Simulation summary

compound, space group, functional, result
Ag₃InGeO₅, P1̄, DFT (r2SCAN), volume per atom 14 A^3/atom
Mn₂NiCu₂, P4₂/m, DFT (r2SCAN), largest site-resolved magnetic moment 3.67 μB; saturation magnetization 0.00 T; absolute value of the spin polarization at EF 0.00 %; min(E_non-FM) − EFM -86 meV per magnetic atom
Cs₃FeI₅, I4/mcm, r2SCAN+U+rVV10, volume per atom 46 A^3/atom
Sr₂MnRuO₆, P2/c, hybrid DFT (HSE06), calculated E_gap 0.0 eV